GeC (R3̄m) was studied in PBEsol, where its average volume per atom equals 12.4 A^3/atom.
Within PET-OMat-S (machine-learned potential), Sc₂ZrTaN₄ (P2/m) is found to have an average volume per atom of 11.4 A^3/atom.